{"compound": "orthorhombic yttrium rhodium gallium carbide (YRh2Ga2C)", "space_group": "#69", "method": "hybrid DFT (HSE06)", "computed band gap [eV]": 0.00}